First-principles data

1. amorphous InGaZnO4, O atom (bonded to 1 In, 1 Ga and 2 Zn; 3.26 Å from the defect) at an O vacancy holding one H (charge +1; as H on metal; the missing O was bonded to 1 In, 1 Ga and 1 Zn; nearest metals Ga at 2.0 Å, In at 2.3 Å, Zn at 2.5 Å, Ga at 2.8 Å and Ga at 3.2 Å): HSE06 on r2SCAN geometries (remark: such values missed their lab check; a learned potential made the glass) ¹⁷O C_Q 1.73 MHz
2. amorphous In-Ga-Zn-O (In:Ga:Zn = 2:1:1), O atom (bonded to 4 In; 2.41 Å from the defect) at an O vacancy (charge +2; the missing O was bonded to 3 In and 1 Zn; nearest metals In at 2.2 Å, In at 2.2 Å, In at 2.4 Å, Zn at 2.9 Å and In at 3.6 Å): LAK on r2SCAN geometries (remark: such values missed their lab check; a learned potential made the glass; includes a lasting rearrangement of the glass) ¹⁷O C_Q 3.83 MHz
3. amorphous In-Ga-Zn-O (In:Ga:Zn = 4:2:3), O atom (bonded to 3 In and 1 Ga; 3.94 Å from the defect) at an O vacancy holding two H (charge 0; as two H on metals; the missing O was bonded to 4 In; nearest metals In at 2.1 Å, In at 2.2 Å, In at 2.6 Å, In at 2.6 Å and In at 3.3 Å): r2SCAN (remark: such values missed their lab check; a learned potential made the glass) ¹⁷O C_Q 1.48 MHz, electric field gradient asymmetry parameter 0.89